formula & symmetry & system & theory & ΔE_CO* (r2SCAN) [eV] \\
\hline
Zr2SiAsSe2 & P-4m2 & (001) surface, slab: large & r²SCAN & -0.37 \\